1. Bi2As2Se3TeS2, sheet: DFT-PBEsol theoretical VBM–CBM gap 0.3 eV
2. MnPt2Ni9 (P4/mmm): WC theoretical VBM–CBM gap 0.0 eV
3. ordered In0.5Ga1.5O3 (Cm), -1% strain applied along the [100] axis: HSE06@PBE theoretical VBM–CBM gap 3.3 eV [measured: In0.5Ga1.5O3 (alloy): band gap 4.55 eV (PLD film)]
4. ordered Ba0.5Sr0.5Hf0.5Ti0.5O3 (Pmm2): DFT-PBEsol theoretical VBM–CBM gap 2.6 eV
5. Sc2AlN3 (P-3m1), +0.8% strain applied along the [0001] axis: DFT-PBE theoretical VBM–CBM gap 0.5 eV
6. Mg3F2Br4 (I4/mmm), (001) plane strained biaxially by +2.4%, remaining dimensions unchanged: HSE06@PBE theoretical VBM–CBM gap 4.4 eV
7. Y2PCl3 (P4/mmm), +3% strain applied along the [110] axis: DFT-PBEsol theoretical VBM–CBM gap 0.0 eV
8. chalcopyrite CuGaSe2 (I-42d), at 2 GPa: DFT-PBEsol theoretical VBM–CBM gap 0.2 eV [measured: CuGaSe2 (chalcopyrite, I-42d) at ambient pressure: band gap 1.67 eV (direct)]